When adsorbed Al(CH2CHCH2) on Al/Rh-terminated RhAl(110) is calculated with rev-vdW-DF2, the minimum adsorbate–surface Al–Rh distance is 2.44 Å, the nearest-neighbor distance from adsorbate Al to surface Al is 2.88 Å, the longest C-H bond length in the adsorbate is 1.10 Å, the maximum C–C bond distance in the adsorbate is 1.48 Å and the Al–C bond distance in the adsorbate is 1.99 Å.